crystal & space group & system & theory & remark & result \\
\hline
tetragonal BaSrAu$_{2}$ & P4/mmm, #123 & - & HSE12s+SOC & - & calculated bandgap 0.00 eV \\
monoclinic La$_{3}$YRh$_{4}$ & Cm, #8 & - & HSE12+SOC & - & mean atomic volume 22.8 Å3/atom \\
rhombohedral NaKH$_{2}$ & R3m, #160 & - & vdW-DF & - & mean atomic volume 19.4 Å3/atom \\
tetragonal MnInSn & I4mm, #107 & - & DFT-PBEsol & without LO-TO splitting & highest phonon wavenumber at q = 0 (without LO–TO splitting) 170 cm^-1 \\
monoclinic Ga$_{2}$Te$_{3}$ & Cm, #8 & - & DFT-r2SCAN & doubtful & average ε$_{∞}$ 9.272; long-wavelength index of refraction (isotropic average) 3.045 \\
WC-type ZrS & P-6m2 & -1% biaxial strain in the (10-10) plane & DFT (LDA) & without LO-TO splitting & highest phonon wavenumber at q = 0 (without LO–TO splitting) 350 cm^-1 \\
triclinic MgBeSn$_{2}$P$_{2}$As$_{2}$ & P1, #1 & +3% equibiaxial strain in (001), other strain components zero & DD-r2SCANH & - & calculated bandgap 1.41 eV \\
tetragonal NbZn$_{2}$Ga & P4/mmm, #123 & - & DFT-r2SCAN & - & formation energy -0.31 eV atom⁻¹ \\
rhombohedral Se & R$\bar{3}$, #148 & - & r2SCAN+D3(BJ) & - & lowest optical phonon frequency at Γ (imaginary shown as negative) 73.04 cm^-1 \\
monoclinic Hf$_{3}$N$_{2}$ & C2/m, #12 & - & DFT (LDA) & - & mean atomic volume 13.2 Å3/atom \\
cubic LiYAuGa & F$\bar{4}$3m, #216 & - & MS-B86bl & - & harmonic mean of the directional hole effective masses 0.272 m_e \\
trigonal CoPdSn$_{2}$ & P$\bar{3}$m1, #164 & using the CoCuSn$_{2}$ cell parameters & DFT-PBEsol & - & density of states within about 0.2 eV of the Fermi energy 0.582 states/eV per atom; average electron speed at the Fermi level 5.872 10⁵ m/s; Drude ħω_p (rms average over x, y and z) 6.097 eV; ab-plane unscreened plasma frequency 6.883 eV; Drude plasma frequency for light polarized along c 4.097 eV; directionally averaged resistivity–mean free path product 8.977 10⁻¹⁶ Ω m² \\
α-Li$_{2}$O & - & +2.4% equibiaxial strain in (110), other strain components zero & PET-MAD-S 1.6+D3(BJ) (machine-learned potential) & - & strain energy 6.412 meV/atom; mean in-plane stress σ$_{∥}$ (positive = tensile) 5.301 GPa \\
hexagonal TiPdSi & P$\bar{6}$m2, #187 & - & DFT-HSE06 & - & density of states within about 0.4 eV of the Fermi energy 0.351 states/eV per atom; VRH shear modulus G 75.96 GPa; VRH Young's modulus 199.7 GPa; C11 313.8 GPa; C12 178.5 GPa; C13 95.62 GPa \\
MoNiAl & P-6m2 & - & DFT (LDA) & doubtful & magnetization M 0.00 μB per atom \\
orthorhombic SrSc$_{2}$O$_{4}$ & Ama2, #40 & +0.5% equibiaxial strain in (010) & rigid-ion Morse (force field) & - & strain energy 0.235 meV/atom; mean in-plane stress σ$_{∥}$ (positive = tensile) 0.398 GPa \\
cubic CaCd$_{3}$ & Pm$\bar{3}$m, #221 & using the CaIn$_{3}$ cell parameters & mTASK & - & calculated bandgap 0.00 eV \\
cubic ScHfRuFe & F$\bar{4}$3m, #216 & - & MACE-MPA-0 (machine-learned potential) & - & compression modulus 168 GPa \\
orthorhombic TaNb$_{5}$ & Cmmm, #65 & - & MACE-MPA-0 (machine-learned potential) & - & mean atomic volume 18.3 Å3/atom \\
orthorhombic NbInSn & Cmcm, #63 & - & HSE12s & - & density of states within about 0.2 eV of the Fermi energy 0.253 states/eV per atom \\
monoclinic Sr$_{2}$Hg$_{4}$AlInSi$_{2}$ & C2, #5 & - & vdW-DF-C09 & - & formation energy -0.42 eV atom⁻¹ \\
monoclinic Ba$_{2}$Ga$_{4}$SeS$_{3}$Te$_{4}$ & Pm, #6 & - & DFT-r2SCAN & doubtful & harmonic mean of the directional hole effective masses 0.650 m_e \\
CdHfO3 & R3c & - & DFT-HSE06 & doubtful: two programs disagree under PBEsol & lattice constant c 14.43 Å \\
rhombohedral CaLaS$_{2}$ & R$\bar{3}$m, #166 & - & DFT-PBEsol & - & resistivity ρ at 300 K 27.6 uOhm cm \\